A nitrogen substitutional complexed with a nitrogen substitutional in c-Si (trigonal D3d center with net charge 0) was studied in RPBE at r²SCAN's lattice, where its mean bond length d_N–Si from the second N of the defect pair to its 3 nearest Si atoms (64-atom host supercell, 1×1×1 k-mesh) equals 1.847 angstrom and its mean separation of one of the defect's two nitrogen atoms from 3 neighbouring silicon atoms in a cell of 64 lattice sites sampled at one k-point equals 1.847 angstrom.